Computed values

* YOI in P4/nmm: r2SCAN+U, at the ground state's structure estimated depth of the Ce³⁺ 5d level below the conduction band edge 0.68 eV
* NdTmO2Te in I4mm: r²SCAN E_form -3.2 eV/atom
* Ni2SiP in P21/m: r²SCAN density ρ 6.03 g cm⁻³, decomposition energy ΔEd (compound minus competing phases) 51 meV atom⁻¹, E_coh 4.76 eV/atom, electronic density of states at the Fermi level N(EF) 0.42 per eV per atom
* cubic BaZrO3 in Pm-3m: r²SCAN density ρ 6.18 g cm⁻³, decomposition energy ΔEd (compound minus competing phases) -52 meV atom⁻¹, E_coh 6.85 eV/atom [measured: density = 6.24 g/cm³ (cubic perovskite)]
* Ba2GeSi3 in Pnma: the study of doping limits (r2SCAN, against HSE06's band edges) depth of the n-type pinning level below the bottom of the conduction band -0.52 eV
* KMoO(PO4)Cl in P4/nmm: r2SCAN+U net magnetization 0.0 Bohr magnetons per atom
* Ca2La2MgC9 in Pn-3m: HSE06 theoretical direct band gap 1.43 eV
* K4Na4Tl3InAl4F24 in P-42m: r2SCAN+rVV10 theoretical band gap Eg 4.8 eV
* Li2Ni23O24 in P2/m, gap: HSE06, wavelength: 589, thickness: 500: r2SCAN+U with independent particles and HSE06's gap, where absorption reaches 1 per μm (remark: by direct transitions alone, 0.47 eV above the indirect gap) photon energy at which the absorption coefficient reaches 1 μm⁻¹ 4.87 eV
* Au2MoO4 in P4/nbm: r²SCAN atomic volume 15 Å³ per atom
* W3SeF16 in P-1: r2SCAN+rVV10 net magnetization 0.0 Bohr magnetons per atom
* PaPt5Al in P4/mmm, (112) surface: r²SCAN surface energy 1.6 J/m^2
* K2Mo3Te4 in Pm-3m: r²SCAN bulk modulus 18 GPa
* Ba4RhPd3 in P-3m1, (10-11) slab: r²SCAN workfunction 2.3 eV
* La3Au3Sb4 in I-43d: r²SCAN atomic volume 27 Å³ per atom
* Li6TlPb8Cl24 in C2: HSEsol theoretical band gap Eg 2.6 eV
* MgSbF5 in P4/n: r²SCAN net magnetization 0.0 Bohr magnetons per atom
* Mg4Sc3Sb2N9 in C2/m, Zn on Sc's site: the study of a defect (r2SCAN+rVV10, against HSE06's band edges) defect formation energy at mid-gap under the most favorable growth conditions 0.72 eV
* Pb15GdGeS15 in I4mm: r²SCAN E_form -0.7 eV/atom
* Cd2GeS4 in Fd-3m: HSE06 with spin-orbit coupling theoretical band gap Eg 0.6 eV
* LaIrSe3 in Pnma: r²SCAN E_form -1.3 eV/atom
* Mg2ZnBeTe4 in Pmn21: r²SCAN density ρ 4.46 g cm⁻³, decomposition energy ΔEd (compound minus competing phases) 34 meV atom⁻¹, E_coh 2.97 eV/atom
* Ho2MgGeO6 in P2_1/c, (11-2) slab, against: GaAs: band alignment (HSE06, as a correction to r2SCAN) (remark: 4f levels left out) ΔEc relative to GaAs (HSE06) 2.53 eV, HSE06 valence band offset (hole barrier) from GaAs 2.82 eV, HSE06 limiting barrier height from GaAs at the most stable surface 2.53 eV
* Cu4In3AlSe8 in P1, (001) slab: r2SCAN+rVV10 χ (semilocal DFT) 4.84 eV, ionisation energy I at the semilocal level 5.17 eV
* SmDyAl2O6 in Pmn2_1, (211) slab: r²SCAN surface energy 1.7 J/m^2
* Nb16InPbSi6C8 in P-6m2: r²SCAN E_form -0.6 eV/atom
* CuGaSiTe4 in I-4: r2SCAN+rVV10 bulk modulus 41 GPa
* SmAgTe2 in P3m1, neutral vacant Te site, tellurium chemical potential at its upper limit: r2SCAN+rVV10 energy of formation 2.2 eV
* CoIrB4 in Pmm2, (110) surface: r²SCAN surface energy 1.2 J/m^2
* Ba6RuSb2 in Fm-3m: r2SCAN+rVV10 E_form -0.6 eV/atom
* Mg4Bi3 in P-3m1: r2SCAN+rVV10 theoretical band gap Eg 0.0 eV
* AgBS2 in I-42d: r2SCAN+rVV10 atomic volume 16 Å³ per atom